Simulation summary

Calculations on the reaction O-H* + O-SnBr3* → (O)2SnBr2* + HBr (later ligand exchange; following O-H* + SnBr4 → O-SnBr3* + HBr; the grafted Sn is bonded to one O of the surface) on amorphous SiO2 with 4.1 OH groups per square nanometer (1.45 nm² surface cell) with transition-state theory on ωB97M-V//r2SCAN+rVV10 with a CCSD(T) cluster correction (remark: r2SCAN+rVV10 missed its lab check on barriers; one patch of a glass that a learned potential made) yield a log10 of the rate coefficient for crossing the barrier, in s⁻¹, at 100 °C of -3.9, a log10 of the rate coefficient for crossing the barrier, in s⁻¹, at 200 °C of -0.5, a log10 of the rate coefficient for crossing the barrier, in s⁻¹, at 300 °C of 1.8 and a log10 of the rate coefficient for crossing the barrier, in s⁻¹, at 400 °C of 3.3.